Simulation summary

crystal, symmetry, system, functional, remark, result
VSrP₂O₈, C2/m, "N replacing O (site 2 of 3), substitution level 1/24", r2SCAN, doubtful: the cell isn't fully relaxed, net μ_spin per cell 4 μ_B; max. atomic spin moment m_s 0.863 μ_B
CoGa2S4, I-4, "In substituting for Co, 20% In", r²SCAN+rVV10, -, net μ_spin per cell 11 μ_B; max. atomic spin moment m_s 2.269 μ_B
strontium magnesium tin nitride SrMg₃SnN₄, Cm, "neutral N vacancy defect (site 4 of 4), supercell of 27 atoms", PBEsol, -, net μ_spin per cell 0.906 μ_B; max. atomic spin moment m_s 0.047 μ_B
TiAl2Cl8, C2/c, "neutral Al-on-Ti antisite, 44-atom cell", r²SCAN+D3(BJ)-ATM, -, net μ_spin per cell 7 μ_B; max. atomic spin moment m_s 1.640 μ_B
yttrium copper telluride Y₂Cu₂Te, P6̄m2, "Mn replacing Cu (site 2 of 2), 12.5% Mn substitution", HSE06, doubtful, net μ_spin per cell 5.762 μ_B
6H-SiC, -, "Mo replacing Si (site 3 of 3), substitution level 1/24", PBEsol, doubtful: the cell isn't fully relaxed, net μ_spin per cell 0.937 μ_B; max. atomic spin moment m_s 0.487 μ_B
cubic WO₃, -, "Pt replacing W, 11.1% Pt substitution", PBEsol, doubtful: the cell isn't fully relaxed, net μ_spin per cell 2 μ_B; max. atomic spin moment m_s 0.113 μ_B
zinc oxide ZnO, F4̄3m, "P replacing O, substitution level 1/16", PBEsol, -, net μ_spin per cell 1 μ_B; max. atomic spin moment m_s 0.252 μ_B
alpha-ZrBaP₂O₈, -, "F replacing O (site 3 of 3), substitution level 1/24", WC, -, net μ_spin per cell 1 μ_B; max. atomic spin moment m_s 0.652 μ_B
intermetallic Sr₃Bi₂, R3̄, "Te replacing Bi, 16.7% Te substitution", r²SCAN+D3(BJ)-ATM, -, net μ_spin per cell 1 μ_B; max. atomic spin moment m_s 0.045 μ_B
ZnMgSiO₄, C2/m, "B replacing Si, substitution level 1/4", PBEsol, -, net μ_spin per cell 1 μ_B; max. atomic spin moment m_s 0.212 μ_B
CaGa4O7, C2/c, "Mo substituting for Ga (site 2 of 2), 1 in 16", PBEsol, "doubtful: the moment doesn't fit the electron count, so bands are partly filled on this k-mesh", net μ_spin per cell 1.963 μ_B; max. atomic spin moment m_s 0.959 μ_B
CuBSSe, Cc, "Cl substituting for S, 1 in 10", r2SCAN, -, net μ_spin per cell 1 μ_B; max. atomic spin moment m_s 0.227 μ_B
O1-NiO₂, -, "Te replacing Ni, substitution level 1/9", rVV10+U, -, net μ_spin per cell 2.004 μ_B; max. atomic spin moment m_s 0.861 μ_B
francium rubidium silver antimonide FrRb₂Ag₃Sb₂, R3̄m, "neutral Fr vacancy defect, supercell of 32 atoms", HLE17, doubtful, net μ_spin per cell 0.989 μ_B
cesium potassium indium chloride CsK₂InCl₆, R3, "Se replacing Cl (site 1 of 2), substitution level 1/18", TASK, -, net μ_spin per cell 1 μ_B; max. atomic spin moment m_s 0.579 μ_B
ZrO2, P42/nmc, "W substituting for Zr, 1 in 8", PBEsol+SOC, -, net μ_spin per cell 1.967 μ_B; max. atomic spin moment m_s 1.444 μ_B; highest atom-resolved orbital moment m_L in absolute value 0.229 μ_B
wurtzite-stannite ZnCu₂GeS₄, -, "Ir replacing Ge, substitution level 1/4", r2SCAN, -, net μ_spin per cell 0.937 μ_B; max. atomic spin moment m_s 0.351 μ_B
Zn3S2Se, P21, "B substituting for Zn (site 2 of 3), 1 in 12", r²SCAN+rVV10, doubtful, net μ_spin per cell 0.193 μ_B; max. atomic spin moment m_s 0.043 μ_B
Mg2PN3, Cmc21, "In substituting for Mg, 1 in 16", r²SCAN+D3(BJ), -, net μ_spin per cell 1 μ_B; max. atomic spin moment m_s 0.165 μ_B
indium gallium aluminum phosphide In₂Ga₃Al₂P₇, R3m, "Ge replacing Al (site 1 of 2), 16.7% Ge substitution", r²SCAN+D3(BJ)-ATM, doubtful, net μ_spin per cell 0.247 μ_B; max. atomic spin moment m_s 0.039 μ_B
4H-ZnS, -, "Pt replacing Zn (site 1 of 2), substitution level 1/16", HSE06, doubtful, net μ_spin per cell 2 μ_B
HfPt2S3Se3, -, "N substituting for S (site 2 of 3) in a sheet, 1 in 9", r²SCAN+rVV10, -, net μ_spin per cell 1 μ_B; max. atomic spin moment m_s 0.707 μ_B
manganese chromium aluminum sulfide Mn₂Cr₃AlS₈, R3̄m, "neutral Al-on-Mn antisite, supercell of 28 atoms", MS-B86bl, -, net μ_spin per cell 3.926 μ_B; max. atomic spin moment m_s 4.284 μ_B